DFT-r2SCAN gives the Sn–S complex (SnHf–SO) in monoclinic HfO$_2$ (charge state -2, at the O site coordinated by 3 Hf at 2.04–2.14 Å) a Bader charge on a single O atom at 3.0 Å from the defect centre of -1.29 e, an average net Bader charge of 2 oxygen atoms at a distance of 3.5 Å from the defect centre of -1.34 e, an average net Bader charge of 2 oxygen atoms at a distance of 3.6 Å from the defect centre of -1.35 e, a Bader charge on a single O atom at 3.8 Å from the defect centre of -1.35 e, a Bader charge on a single O atom at 3.9 Å from the defect centre of -1.29 e and a Bader charge on a single Hf atom at 4.1 Å from the defect centre of 2.62 e.